Computed values

β-Si3N4(0001) with 6.0 F and 6.0 NH per nm², etch step (*N)2(*NH)SiF + HF(g) + HF(g) → (*N)(*NH)SiF2 + *NH + HF(g) (HF breaking the Si-N back bond (to *N), with a second HF as the proton's relay), 1.50 nm² cell by transition-state theory on HSE06-D3(BJ)//r²SCAN+rVV10 (remark: r2SCAN+rVV10 missed its lab check on barriers; the saddle may be that of another motion) => decadic logarithm of the barrier-crossing rate constant in s⁻¹ from the adsorbed state at 25 °C -5.9, decadic logarithm of the barrier-crossing rate constant in s⁻¹ from the adsorbed state at 250 °C 1.5, decadic logarithm of the barrier-crossing rate constant in s⁻¹ from the adsorbed state at 600 °C 5.4
α-cristobalite SiO2(101) with 4.9 single silanols per nm², reaction O-As(NMe2)2* + H2O → O-As(NMe2)(OH)* + HNMe2 (co-reactant's ligand exchange; following O-H* + As(NMe2)3 → O-As(NMe2)2* + HNMe2; the grafted As is bonded to one O of the surface), 1.63 nm² cell by transition-state theory on HSE06-D3(BJ)//r²SCAN+rVV10 (remark: r2SCAN+rVV10 missed its lab check on barriers) => decadic logarithm of the unimolecular rate constant (s⁻¹) for reaction of the adsorbed complex at 300 °C 1.8, decadic logarithm of the unimolecular rate constant (s⁻¹) for reaction of the adsorbed complex at 400 °C 3.4